{"formula": "B4 Mn1 Pr1", "sg": "Pbam", "xc": "r2SCAN", "remark": "4f moments left out", "volume dependence of the magnetic moment, ∂ln m/∂ln V": 1.93, "bulk modulus of elasticity [GPa]": 163}
{"formula": "B4 Cr1 Ti1", "sg": "Immm", "xc": "r2SCAN", "volume dependence of the magnetic moment, ∂ln m/∂ln V": 1.92, "bulk modulus of elasticity [GPa]": 237}